tetragonal Ti-Pd compound TiPd$_{3}$ (space group I4/mmm, #139), neutral V$_{\mathrm{Pd}}$ (site 1 of 2), 32-atom cell, Pd-rich | DFT-r2SCAN | formation energy E$_{f}$: 1.71 eV
orthorhombic calcium platinum rhodium germanide Ca$_{3}$Pt$_{2}$Rh$_{2}$Ge$_{4}$ (space group Immm, #71), neutral V$_{\mathrm{Ge}}$ (3-fold site), 33-atom cell, from the pure elements | DFT-HSE06 (remark: doubtful: it includes the strain energy of another functional's geometry) | formation energy E$_{f}$: 1.72 eV